When (001)-oriented polar orthorhombic Hf₀.₅Zr₀.₅O₂ (space group Pca2_1) between short-circuited (110)-oriented molybdenum electrodes (8 cation planes thick, ordered alloy, bcc Mo strained to fit the film, abrupt single-domain model, polarization counted from cubic fluorite, polarized from bottom to top, with one O vacancy between cation planes 3 and 4 from the bottom, on a site that is fourfold in the bulk, one per 79 Å², neutral cell, planes counted from the interface that the polarization points away from) is calculated with r2SCAN+rVV10 (remark: not checked against measurements), the defect-induced band shift relative to the Fermi level in cation plane 7 is 0.01 eV and the defect-induced band shift relative to the Fermi level in cation plane 8 is 0.01 eV.